[r2SCAN shifted to the HSE06 gap+SOC] LuBi(BO3)2 [R-3]: ordinary index n_o at 589 nm (E ⊥ c) = 2.07, n (E ∥ c, λ = 589 nm) = 1.98
[DFT-r2SCAN] trigonal Ga₂Pd₃NiLa₂ [P3m1, No. 156]: nearest-neighbour Ni–Ga distance = 2.55 Å, nearest-neighbour Pd–Ga distance = 2.60 Å, nearest-neighbour La–Ni distance = 2.86 Å, nearest-neighbour La–Pd distance = 2.95 Å
[r2SCAN+rVV10] triclinic C₂₁H₁₄ClFO₂ [P-1, No. 2]: effective mass of electrons = 16.00 m_0
[DFT-r2SCAN] rhombohedral Au₂RhCa₄ [R-3m, No. 166]: bulk modulus B = 47 GPa